LAK gives Zn₆Si₂NF (Fm-3m, cubic) (remark: doubtful: it includes the strain energy of another functional's geometry) an E_form of 0.19 eV/atom. DFT (PBEsol) predicts that MoPd₂Cu (I4/mmm, tetragonal) has a volume of 13.8 A^3/atom.